Pd3AuSn in C2/c, (001) surface, 6.9 Å film by GGA-PBEsol => surface energy 1.2 J/m²
CrPd<sub>2</sub>Au<sub>6</sub> in C2/m, (010) slab, 7.9 Å thick by r2SCAN+rVV10 (remark: not the ground state; doubtful: it includes the strain energy of another functional's geometry) => surface energy 1.6 J/m²
Ba<sub>2</sub>SbSnP in P2<sub>1</sub>/m, (010) slab, 6.9 Å thick by GGA-PBEsol => surface energy 0.5 J/m²
NaBC in P6<sub>3</sub>/mmc, (11-20) slab, 7.0 Å thick by PET-MAD-S 1.6 (machine-learned potential) => surface energy 1.6 J/m²
Ta5Nb4Ru in P4/mmm, (110) surface, 9.1 Å film by r2SCAN+SOC (remark: doubtful: it includes the strain energy of another functional's geometry) => surface energy 2.5 J/m²
Y<sub>4</sub>ScSe<sub>4</sub> in I4/m, (110) slab, 18.5 Å thick by r²SCAN => surface energy 0.8 J/m²
Cs2Se in Fdd2, (010) surface, 9.6 Å film by GGA-PBEsol => surface energy 0.1 J/m²
TaMo in C2/m, (100) slab, 15.9 Å thick by r2SCAN+SOC (remark: doubtful: it includes the strain energy of another functional's geometry) => surface energy 3.1 J/m²
AgCdGaTe<sub>3</sub> in Cm, (010) slab, 4.4 Å thick by HSE => surface energy 0.2 J/m²
Y4Au3Zn in P4/mmm, (110) surface, 10.1 Å film by PET-OMat-S (machine-learned potential) => surface energy 0.9 J/m²
Zn<sub>2</sub>STe in R3m, (11-20) slab, 4.0 Å thick by r²SCAN => surface energy 0.2 J/m²
FePdNi4 in C2/m, (100) surface, 3.8 Å film by GGA-PBEsol => surface energy 2.5 J/m²
In<sub>2</sub>Ga<sub>3</sub>AsSb<sub>4</sub> in Imm2, (010) slab, 8.8 Å thick by DFT-LDA (remark: doubtful: it includes the strain energy of another functional's geometry) => surface energy 0.6 J/m²
Pt<sub>7</sub>AlGe<sub>2</sub> in I4/mmm, (100) slab, 6.0 Å thick by MACE-MPA-0 (machine-learned potential) => surface energy 1.6 J/m²
Ti2Ga3 in P4/m, (110) surface, 4.4 Å film by PET-OMat-S (machine-learned potential) => surface energy 1.8 J/m²
lanthanum yttrium oxide in R-3, (10-11) slab, 9.8 Å thick by HSE => surface energy 1.3 J/m²